Within rev-vdW-DF2, the reaction Al(Me-amd)(C2H5)2* → Al(Me-amd)(C2H5)* + C2H5* on Al-terminated Ni2Al3(10-11) (Me-amd: N,N'-dimethylacetamidinate) (remark: further bonds break past the saddle) is found to have a d(Al–C) at the transition state for the bond being cleaved of 2.92 angstrom, a ν‡ (magnitude of the imaginary frequency, fixed slab) of 78 cm⁻¹, a net adsorbate charge at the transition state from Bader analysis of -1.58 e and a zero-point energy correction to the forward activation energy of -0.02 eV.
Within rev-vdW-DF2, the reaction Al(C2H5)3* → Al(C2H5)2* + C2H5* on Al/Ni-terminated NiAl(110) precovered with 2.4 dmap per nm² (1.64 nm² cell, dmap: 1-dimethylamino-2-propoxide) (remark: the layer has a lower arrangement that the search missed; the saddle has no imaginary mode on a rigid slab) is found to have a d(Al–C) at the transition state for the bond being cleaved of 2.60 angstrom, a net adsorbate charge at the transition state from Bader analysis of 0.12 e and a zero-point energy correction to the forward activation energy of 0.06 eV.
Al(C₂H₅)₃* → Al(C₂H₅)₂* + C₂H₅* on the (001) face of θ-CuAl₂, Al-terminated, with 1.1 hfac nm⁻² preadsorbed (1.83 nm² cell, hfac: hexafluoroacetylacetonate) was studied in rev-vdW-DF2 (remark: the surface itself rearranges), where its d(Al–C) at the transition state for the bond being cleaved equals 3.16 angstrom, its ν‡ (magnitude of the imaginary frequency, fixed slab) equals 27 cm⁻¹ and its zero-point energy correction to the forward activation energy equals 0.01 eV.